DFT results

| compound | case | method | remark | result |
|---|---|---|---|---|
| a 4-layer stack of WSe2 in AbA BcB CaC AbA stacking | sites lettered from the bottom, anions in capitals | HSE06 on r2SCAN+rVV10 geometries | not checked against measurements | valence band maximum at the Γ point with respect to the top-surface vacuum level -5.323 eV; fraction of the VBM state localized on layer 1 from the bottom 5 %; fraction of the VBM state localized on layer 2 from the bottom 30 %; fraction of the VBM state localized on layer 3 from the bottom 48 %; fraction of the VBM state localized on layer 4 from the bottom 18 %; conduction band minimum at 0.53 of the way along Γ–K relative to the top vacuum level -3.643 eV |
| a bilayer of α-In2Se3 (fourfold side down) in AbBcA BcCaB stacking | sites lettered from the bottom, anions in capitals | HSE06 on r2SCAN+rVV10 geometries | not checked against measurements; a layer's own planes slip at some shifts, so it may keep its form only by symmetry | E_v relative to the top-surface vacuum level (maximum at k = 0.30 × ΓM from Γ) -6.958 eV; fraction of the VBM state localized on layer 1 from the bottom 0.00 %; fraction of the VBM state localized on layer 2 from the bottom 100 %; zone-center conduction-band minimum (CBM) measured from the upper-surface vacuum level -6.749 eV; CBM weight on layer 1 from the bottom 94 %; CBM weight on layer 2 from the bottom 6 % |
| a stack of α-In2Se3-type Ga2Se3 (fourfold side up), α-In2Se3-type Ga2Se3 (fourfold side down) and α-In2Se3-type Ga2Se3 (fourfold side down) (bottom to top) in AcBbA BcCaB CaAbC stacking | sites lettered from the bottom, anions in capitals | DFT (LDA) | not checked against measurements; rough, as the gap is nearly or fully closed | VBM relative to the vacuum level above -6.170 eV; E_CBM − E_vac (top side) -6.185 eV |
| 3 ML film of MoSe2 with layer sequence (AbA)(BcB)(CaC) | sites lettered from the bottom, anions in capitals | rev-vdW-DF2 | not checked against measurements | VBM relative to the vacuum level above -5.318 eV; E_CBM − E_vac (top side) -4.308 eV |
| 2D GeS (monolayer, SnS prototype) | at +4% strain along the zigzag axis with the other axis held, relaxed from a polar start | PBEsol with spin-orbit coupling | not checked against measurements | valence band maximum relative to the vacuum above (at 0.75 of the way from Γ to X) -4.966 eV; conduction band minimum relative to the vacuum above (at 0.80 of the way from Γ to X) -3.491 eV |
| van der Waals stack of two oppositely oriented HfSe2 monolayers in the AbC AcB arrangement | under a vertical pressure of 8 GPa, sites lettered from the bottom, anions in capitals | r2SCAN+rVV10 | not checked against measurements | valence band maximum at the Γ point with respect to the top-surface vacuum level -5.848 eV; fraction of the VBM state localized on layer 1 from the bottom 61 %; fraction of the VBM state localized on layer 2 from the bottom 39 %; CBM at M vs. vacuum (top surface) -4.949 eV; CBM weight on layer 1 from the bottom 34 %; CBM weight on layer 2 from the bottom 66 % |
| monolayer SnS in the SnS-type structure | at +1% biaxial strain, relaxed from a polar start | DFT (LDA) | not checked against measurements | VBM relative to the vacuum level above -4.667 eV; E_CBM − E_vac (top side) -3.420 eV |
| bilayer of WSSe (S-W-Se from the bottom) on MoSSe (S-Mo-Se from the bottom) in AbA CbC stacking | sites lettered from the bottom, anions in capitals, strained to a common lattice | r2SCAN+rVV10 | not checked against measurements | valence band maximum at the Γ point with respect to the top-surface vacuum level -4.695 eV; fraction of the VBM state localized on layer 1 from the bottom 78 %; fraction of the VBM state localized on layer 2 from the bottom 22 %; E_CBM at K w.r.t. the vacuum above the top surface -3.466 eV; CBM weight on layer 1 from the bottom 0.00 %; CBM weight on layer 2 from the bottom 100 % |
| 1L-WSe2 on polar 1L-Ga2Se3 (α-In2Se3 type) | 2×2 on √3×√3 cells, rotated by 30°, the polar layer strained to fit, the polar layer's dipole away from WSe2, which lies on its sixfold side | optB86b-vdW | not checked against measurements | VBM relative to the vacuum level above -5.280 eV; E_CBM − E_vac (top side) -4.984 eV |
| 5-layer stack of MoS2 in AbA CaC BcB AbA BaB stacking | sites lettered from the bottom, anions in capitals | r2SCAN+rVV10 | not checked against measurements | valence band maximum at the Γ point with respect to the top-surface vacuum level -5.437 eV; fraction of the VBM state localized on layer 1 from the bottom 16 %; fraction of the VBM state localized on layer 2 from the bottom 44 %; fraction of the VBM state localized on layer 3 from the bottom 30 %; fraction of the VBM state localized on layer 4 from the bottom 9 %; fraction of the VBM state localized on layer 5 from the bottom 1 % |
| 5-layer stack of BN in Ab Ca Ac Ba Ab stacking | sites lettered from the bottom, anions in capitals | rev-vdW-DF2 with spin-orbit coupling | not checked against measurements | E_VBM relative to the top-surface vacuum level, at k = Γ + 0.95(K − Γ) -6.040 eV; fraction of the VBM state localized on layer 1 from the bottom 0.00 %; fraction of the VBM state localized on layer 2 from the bottom 0.00 %; fraction of the VBM state localized on layer 3 from the bottom 0.00 %; fraction of the VBM state localized on layer 4 from the bottom 36 %; fraction of the VBM state localized on layer 5 from the bottom 63 % |
| a 5-layer stack of WS2 in AbA CaC AbA BaB AcA stacking | sites lettered from the bottom, anions in capitals | r2SCAN+rVV10 | not checked against measurements | valence band maximum at the Γ point with respect to the top-surface vacuum level -5.387 eV; fraction of the VBM state localized on layer 1 from the bottom 4 %; fraction of the VBM state localized on layer 2 from the bottom 19 %; fraction of the VBM state localized on layer 3 from the bottom 36 %; fraction of the VBM state localized on layer 4 from the bottom 32 %; fraction of the VBM state localized on layer 5 from the bottom 10 % |
| a 4-layer stack of H-MoTe2 in AbA CaC AcA CaC stacking | sites lettered from the bottom, anions in capitals | rev-vdW-DF2 | not checked against measurements | VBM relative to the vacuum level above -4.983 eV; E_CBM − E_vac (top side) -4.172 eV |
| vertical stack of GaSe-type monolayer AlS (top) and polar monolayer α-In2Se3 (bottom) | 2×2 on √3×√3 cells, rotated by 30°, the polar layer strained to fit, the polar layer's dipole towards GaSe-type AlS, which lies on its fourfold side | optB86b-vdW | not checked against measurements | VBM relative to the vacuum level above -5.320 eV; E_CBM − E_vac (top side) -4.539 eV |
| Janus MoSSe (S-Mo-Se from bottom to top) on monolayer MoSe2 with AbA CaC stacking | sites lettered from the bottom, anions in capitals, strained to a common lattice | DFT (LDA) | not checked against measurements | VBM relative to the vacuum level above -4.728 eV; E_CBM − E_vac (top side) -3.919 eV |
| parallel-stacked bilayer InSe in the AbbA BccB configuration | under a vertical pressure of 0.5 GPa, sites lettered from the bottom, anions in capitals | rev-vdW-DF2 | not checked against measurements | VBM relative to the vacuum level above -5.812 eV; E_CBM − E_vac (top side) -4.895 eV |